formula & case & functional & remark & O K-edge XAS onset shift vs. the same atom in the defect-free structure [eV] & defect-induced shift of the same atom's O K-edge absorption centroid [eV] \\
\hline
amorphous InGaZnO4 of low density (5.53 g/cm³) & O atom (neighbours Ga at 1.88 Å (which has 4 O), In at 2.04 Å (4 O), In at 2.07 Å (5 O); 2.35 Å from the defect) at an O vacancy (charge +2; the missing O was bonded to 2 In and 1 Ga; nearest metals In at 2.1 Å, In at 2.5 Å, Ga at 2.6 Å, Ga at 3.2 Å and Zn at 3.6 Å) & LAK with a full core hole on r2SCAN geometries & such values missed their lab check; a learned potential made the glass; includes a lasting rearrangement of the glass & 0.18 & 0.05 \\
non-crystalline In-Zn oxide of metal composition In:Zn = 2:1 & O atom (of a hydroxyl; neighbours In at 2.07 Å (which has 5 O), In at 2.15 Å (6 O); H at 0.989 Å; 0.99 Å from the defect) at interstitial H (charge +1; as a hydroxyl; nearest metals Zn at 2.4 Å, In at 2.6 Å, In at 2.7 Å, In at 2.7 Å and Zn at 3.0 Å) & r2SCAN with a full core hole & such values missed their lab check; a learned potential made the glass; includes a lasting rearrangement of the glass & 2.05 & 0.91 \\